Computed values

According to HSE06, Ag5H4F (R-3m) (on the lattice of Na5H4F) has a mean nearest-neighbour (NN) spacing of 2.280 angstrom and a mean distance between the silver site and the 6 closest atoms of 2.397 angstrom.
At the r²SCAN+rVV10 level, AlSnTe3 (P-31m) (on the lattice of AlGeTe3) shows a mean nearest-neighbour (NN) spacing of 2.737 angstrom and a mean distance between the tin site and the 4 closest atoms of 2.720 angstrom.
According to r2SCAN, the Ti-Cu-Ir compound TiCu2Ir (P4mm, No. 99) (on the lattice of TiCu2Al) has a mean nearest-neighbour (NN) spacing of 2.512 angstrom and a mean distance between the iridium site and the 13 closest atoms of 2.750 angstrom.
At the HSE06 level, Cs2Ga2As2O (C2/m, No. 12) (+6.75% shear strain between [100] and [010]) shows a mean nearest-neighbour (NN) spacing of 2.426 angstrom, a minimum first-shell distance around Ga of 1.872 angstrom and a longest center-to-vertex distance in the Ga coordination polyhedron of 1.872 angstrom.
At the r2SCAN level, Ba2Sb (barium antimonide) (I4/mmm, No. 139) (-1.5% uniaxial strain along [110], other dimensions held) shows a mean nearest-neighbour (NN) spacing of 3.571 angstrom, a minimum first-shell distance around Ba of 3.536 angstrom and a longest center-to-vertex distance in the Ba coordination polyhedron of 3.812 angstrom.
According to r2SCAN, the Hf-Sn compound Hf2Sn (I4/mmm, No. 139) (on the lattice of Ti2Sn) has a mean nearest-neighbour (NN) spacing of 2.871 angstrom and a mean distance between the hafnium site and the 14 closest atoms of 3.073 angstrom.
At the r2SCAN level, zinc-blende GaAs (F-43m) (+0.75% shear strain between [110] and [001]) shows a mean nearest-neighbour (NN) spacing of 2.450 angstrom, a minimum first-shell distance around As of 2.450 angstrom and a longest center-to-vertex distance in the As coordination polyhedron of 2.458 angstrom.
At the PBEsol level, the Mo-Cu-Ni compound Mo2Cu3Ni (P-6m2, No. 187) (on the lattice of Mo2Ru3Ni) shows a mean nearest-neighbour (NN) spacing of 2.601 angstrom and a mean distance between the copper site and the 12 closest atoms of 2.682 angstrom.
At the PBEsol level, CaTa2O6 (calcium tantalum oxide) (P4/mmm, No. 123) (on the lattice of SrTa2O6) shows a mean nearest-neighbour (NN) spacing of 2.049 angstrom and a mean distance between the calcium site and the 12 closest atoms of 2.707 angstrom.
According to r2SCAN, YAu2Si2 (yttrium gold silicide) (I4/mmm, No. 139) (+6.75% shear strain between [110] and [001]) has a mean nearest-neighbour (NN) spacing of 2.548 angstrom, a minimum first-shell distance around Y of 3.131 angstrom and a longest center-to-vertex distance in the Y coordination polyhedron of 3.408 angstrom.
According to r2SCAN, the La-Pt-Cu compound LaPtCu4 (P-6m2, No. 187) (on the lattice of SrPtCu4) has a mean nearest-neighbour (NN) spacing of 2.614 angstrom and a mean distance between the lanthanum site and the 18 closest atoms of 3.226 angstrom.
According to r2SCAN, NaCl-type MgSe (+2.4% uniaxial strain along [001], other dimensions held) has a mean nearest-neighbour (NN) spacing of 2.732 angstrom, a minimum first-shell distance around Mg of 2.732 angstrom and a longest center-to-vertex distance in the Mg coordination polyhedron of 2.797 angstrom.